r2SCAN+rVV10 gives monolayer In2S3 in the α-In2Se3 structure (at -1% biaxial strain, uniform polarization reversal at fixed lattice, starting with the fourfold metal below and sixfold above, s is the path length over all atoms) (remark: not checked against measurements) a height of the middle anion above the metals' mean at s = 0.38 Å of 0.36 Å, a height of the middle anion above the metals' mean at s = 0.68 Å of 0.33 Å, a height of the middle anion above the metals' mean at s = 0.99 Å of 0.29 Å, a height of the middle anion above the metals' mean at s = 1.4 Å of 0.22 Å, a height of the middle anion above the metals' mean at s = 1.95 Å of 0.10 Å and a height of the middle anion above the metals' mean at s = 2.39 Å of 0.00 Å.